According to GGA-PBEsol, a neutral Ca vacancy in C15 CaAl2 in Fd-3m (24-atom cell, Ca-rich) has a formation energy of 2.31 eV.
At the PET-OMat-S (machine-learned potential) level, a neutral Si antisite on the Ta site (Si_{Ta}) in TaSiC2 in P63mc, #186 (vs. pure elements, 32 atoms/cell) shows a formation energy of 0.10 eV.
At the SevenNet-l3i5 (machine-learned potential) level, a neutral Cd-on-Ca antisite in CaCdF4 in R-3m (24-atom cell, from the pure elements) shows a formation energy of 5.24 eV.
At the GGA-PBE level, a neutral Si vacancy (V_{Si}) (4-fold site) in CoNiSi4 in R-3m, #166 (vs. pure elements, 24 atoms/cell) shows a formation energy of 1.87 eV.
According to r²SCAN, a neutral Cu vacancy (site 1 of 2) in Cu4InGa3O8 in P2/m (32-atom cell, from the pure elements) has a formation energy of 1.21 eV.
According to LDA, a neutral O vacancy (V_{O}) in cassiterite (tin dioxide) (24-atom supercell, Sn-rich conditions) (remark: doubtful: it includes the strain energy of another functional's geometry) has a formation energy of 1.52 eV.
According to GGA-PBE, a neutral S-on-Nb antisite in NbMoS4 in P-6m2 (24-atom cell, from the pure elements) (remark: doubtful: it includes the strain energy of another functional's geometry) has a formation energy of 4.96 eV.
According to PET-OMat-S (machine-learned potential), a neutral Si self-interstitial (Si_{i}) in Sc2Pt3Si2 in Pbam, #55 (vs. pure elements, 28 atoms/cell) has a formation energy of 2.69 eV.
According to SevenNet-0+D3(BJ) (machine-learned potential), a neutral Mg vacancy (V_{Mg}) in ordered Mg0.75Zn0.25O in Pm-3m, #221 (vs. pure elements, 32 atoms/cell) has a formation energy of 7.66 eV.
At the r²SCAN level, a neutral O vacancy (site 1 of 4) in HfSn2SiO8 in Cmm2 (24-atom cell, from the pure elements) (remark: doubtful: it includes the strain energy of another functional's geometry) shows a formation energy of 4.85 eV.
According to PET-OMat-S (machine-learned potential), a neutral Se vacancy (V_{Se}) (next to 1 Hf and 2 Zr) in a sheet of Hf2ZrS3Se3 (vs. pure elements, 27 atoms/cell) has a formation energy of 2.69 eV.
According to MACE-MPA-0 (machine-learned potential), a neutral O vacancy (V_{O}) (site 2 of 4) in KLaTi2O6 in Cm, #8 (vs. pure elements, 30 atoms/cell) has a formation energy of 4.18 eV.
At the PW91 level, a neutral Si vacancy (V_{Si}) in thortveitite-type yttrium pyrosilicate (vs. pure elements, 33 atoms/cell) (remark: doubtful: it includes the strain energy of another functional's geometry) shows a formation energy of 14.77 eV.
According to GGA-PBE, a neutral Na vacancy (V_{Na}) in NaCrN2 in I-42d, #122 (vs. pure elements, 32 atoms/cell) has a formation energy of 1.39 eV.
At the r²SCAN level, a neutral Sn self-interstitial (Sn_{i}) in Sn4As3 in R-3m, #166 (28-atom supercell, Sn-rich conditions) shows a formation energy of 2.32 eV.
According to PET-OMat-S (machine-learned potential), a neutral Al vacancy (V_{Al}) in In2YAlN4 in P3m1, #156 (+1.5% biaxial strain in the (0001) plane of the ordered structure, 32-atom supercell, referenced to the pure elements) has a formation energy of 6.74 eV.
According to revTPSS, a neutral Al vacancy (V_{Al}) (site 1 of 4) in ordered In0.2Al0.8P0.6As0.4 in R3m, #160 (vs. pure elements, 40 atoms/cell) (remark: doubtful: it includes the strain energy of another functional's geometry) has a formation energy of 3.88 eV.
At the GGA-PBEsol level, a neutral In antisite on the Sb site (In_{Sb}) (next to 4 In) in ordered In0.6Ga0.4As0.6Sb0.4 in Cm, #8 (vs. pure elements, 30 atoms/cell) shows a formation energy of 1.03 eV.
According to PBE+D3(BJ), a neutral S vacancy (V_{S}) (site 2 of 2) in ordered In0.75Ga0.25Se0.5S0.5 in R3m, #160 (vs. pure elements, 32 atoms/cell) has a formation energy of 2.55 eV.
According to PBE+D3(BJ), a neutral S vacancy in Pt2SSe3 in Pm (24-atom cell, from the pure elements) has a formation energy of 2.08 eV.
At the LDA level, a neutral Li vacancy (V_{Li}) in LiPd2Sb in Fm-3m, #225 (vs. pure elements, 32 atoms/cell) (remark: doubtful: it includes the strain energy of another functional's geometry) shows a formation energy of 2.04 eV.
According to r²SCAN, a neutral Ni vacancy (V_{Ni}) (next to 4 Co and 8 Ni) in FeCoNi6 in P4/mmm, #123 (vs. pure elements, 32 atoms/cell) (remark: doubtful: it includes the strain energy of another functional's geometry) has a formation energy of 1.58 eV.
At the PET-OMAD-S (machine-learned potential) level, a neutral Sn vacancy (V_{Sn}) (site 1 of 2) in ordered Sn0.75Ge0.25Se2 in C2/m, #12 (vs. pure elements, 24 atoms/cell) (remark: doubtful: it includes the strain energy of another functional's geometry) shows a formation energy of 2.73 eV.
According to SevenNet-0 (machine-learned potential), a neutral Te vacancy (V_{Te}) in PdPtSTe in Pmm2, #25 (vs. pure elements, 32 atoms/cell) has a formation energy of 1.94 eV.